Simulation summary

PBEsol predicts that NiCu3 [Cmmm] has an electron-phonon coupling parameter of 0.092 and an electron mean free path λ (300 K) of 30.50 nm.

r2SCAN predicts that Ga₄AlBP₆ [P3m1, No. 156] has an atomic volume of 18.9 Å³ per atom.

r2SCAN gives NaAlS₂ [R-3m, No. 166] (remark: doubtful) a hole conductivity effective mass (directional harmonic mean) of 0.795 m_0.

SevenNet-l3i5 (machine-learned potential) gives Mg₃W₂N₆ [I4/mmm, No. 139] (remark: without LO-TO splitting) a highest optical phonon frequency at Γ of 1058 cm⁻¹.